First-principles data

With r2SCAN, we obtain for a FrRuF6(11-20) slab (space group R-3m, no. 166) (slab thickness = 4.1 Å) a maximum local spin moment of 1.835 μ_B.
With HSE06, we obtain for a CrAsSe(001) slab (space group P213, no. 198) (slab thickness = 9.0 Å) a maximum local spin moment of 3.196 μ_B.
Calculations on an YMoO3(100) slab (space group Pnma, no. 62) (slab thickness = 8.8 Å) with HSE06 (remark: not the ground state) yield a maximum local spin moment of 1.899 μ_B.
Calculations on the (010) surface of Mg5VO6 (space group C2/m) (9.0 Å film) with LDA+U yield a maximum local spin moment of 2.307 μ_B.
With DD-RSH-CAM, we obtain for P substituting for O (site 4 of 5) in RbLaW2O8 (space group C2/m) (1 in 16) (remark: doubtful: differences from other cells or methods may come from unequal k-meshes, smearings or other settings) a maximum local spin moment of 0.406 μ_B.
With r2SCAN+rVV10, we obtain for the (110) surface of Rb3CrH6 (space group Fm-3m) (6.2 Å film) a maximum local spin moment of 2.337 μ_B.
With PBEsol, we obtain for Ho2CN2O2 (space group P-3m1, no. 164) a maximum local spin moment of 3.841 μ_B.
With HISS, we obtain for a NbMnCoGa(110) slab (space group F-43m, no. 216) (slab thickness = 4.2 Å) a maximum local spin moment of 3.873 μ_B.
With HSE06, we obtain for the (110) surface of β-Co2As2O7 (space group C2/m) (5.0 Å film) a maximum local spin moment of 2.673 μ_B.
Calculations on Mo substituting for P in CuPN2 (space group I-42d) (25% Mo) with PBEsol+U+SOC (remark: doubtful: differences from other cells or methods may come from unequal k-meshes, smearings or other settings) yield a maximum local spin moment of 0.713 μ_B.
Calculations on Na4NpO5 (space group I4/m, no. 87) with PBEsol yield a maximum local spin moment of 0.921 μ_B.
Calculations on CoB2SnO6 (space group R-3, no. 148) with LDA yield a maximum local spin moment of 2.593 μ_B.
Calculations on Ni4SnSiO8 (space group F-43m) with HSE06 yield a maximum local spin moment of 1.709 μ_B.
With PBEsol+SOC, we obtain for a URh2Ge2(100) slab (space group P4/nmm, no. 129) (slab thickness = 6.2 Å) (remark: not the ground state; doubtful: the cell's symmetry or starting geometry may have kept it from a lower structure) a maximum local spin moment of 1.977 μ_B.
Calculations on Ag2MoBr6 (space group R-3, no. 148) with HSE06 yield a maximum local spin moment of 1.752 μ_B.
Calculations on a Na2UO3(010) slab (space group C2/m, no. 12) (slab thickness = 10.2 Å) with r2SCAN yield a maximum local spin moment of 1.611 μ_B.
Calculations on MnCr2TeO8 (space group Cmmm, no. 65) with HISS (remark: not the ground state) yield a maximum local spin moment of 2.859 μ_B.
With LDA, we obtain for a (001)-oriented slab of RbTiSe2 (≈8-Å-thick layer, indices in the ordered crystal's lattice basis) a maximum local spin moment of 0.695 μ_B.
With PBEsol+U, we obtain for RbEuAsS3 (space group P21/c, no. 14) a maximum local spin moment of 6.730 μ_B.
Calculations on the Fe_Rh defect (next to 12 Rh) in TaRh7 (space group Fm-3m, no. 225) (1 in every 28 substituted) with HSE06 yield a maximum local spin moment of 3.782 μ_B.
With N12, we obtain for Rb2VMnF6 (space group Fm-3m) a maximum local spin moment of 4.418 μ_B.
Calculations on the N_O defect in FrYO2 (space group P63/mmc, no. 194) (1 in every 16 substituted) with r2SCAN (remark: doubtful) yield a maximum local spin moment of 0.776 μ_B.
With r2SCAN+rVV10, we obtain for the Te_Ca defect (site 2 of 2) in Ca3V2O8 (space group C2/m, no. 12) (1 in every 12 substituted) (remark: doubtful: differences from other cells or methods may come from unequal k-meshes, smearings or other settings) a maximum local spin moment of 0.386 μ_B.
Calculations on double perovskite Ba2CoReO6 with r2SCAN (remark: not the ground state) yield a maximum local spin moment of 2.382 μ_B.
With HSEsol, we obtain for the (110) surface of Mg4CuO5 (space group I4/mmm) (4.2 Å film) a maximum local spin moment of 0.743 μ_B.
Calculations on Mg2CoAs2O8 (space group P-1) with TASK yield a maximum local spin moment of 2.708 μ_B.
With LDA, we obtain for the Na_In defect in zinc blende InAs (1 in every 16 substituted) a maximum local spin moment of 0.000 μ_B.
With HSE06, we obtain for the (11-20) surface of TlMnVCl6 (space group P312) (9.5 Å film) a maximum local spin moment of 4.593 μ_B.
Calculations on an In2V2O7(110) slab (space group C2/m, no. 12) (slab thickness = 10.3 Å) with PBEsol yield a maximum local spin moment of 0.000 μ_B.
Calculations on the V_Ga⁰ defect (site 2 of 3) in InGa3Al3P7 (space group R3m, no. 160) (calculated in a cell of 42 atoms) with TASK yield a maximum local spin moment of 0.330 μ_B.
With BEEF-vdW, we obtain for MnFe2F8 (space group I-42m, no. 121) (remark: not the ground state) a maximum local spin moment of 4.602 μ_B.
With PBEsol+SOC, we obtain for a nanosheet of CoFCl (space group P21/m, no. 11) (2-layer slab) a maximum local spin moment of 2.575 μ_B and a largest single-atom μ_orb (magnitude) of 0.226 μ_B.